Computed values

Formula	Symmetry	Functional	Static index of refraction (electronic only)	ion-clamped dielectric constant	Index of refraction at 589 nm	Δn (long-wavelength limit)	Refractive-index anisotropy at 589 nm	Abbe coefficient
AgNaK2F4	P2/m	r²SCAN shifted to the HSE06 gap	1.48	2.19	1.49	0.005	0.004	68